First-principles data

We ran r2SCAN+rVV10 on a surface Rh atom (bonded to 9 Rh, and to N of the adsorbate; 0.1 Å above the adsorbate-free surface's top heavy atom; one of 2 alike) beside intact adsorbed NH2 on bare Rh(111) (coverage 1.01 per nm²) and found that its min. Rh-Rh bond distance is 2.66 Å, its longest Rh–Rh bond is 2.74 Å and its distance from surface Rh to the bonded N atom of the adsorbate is 2.05 Å.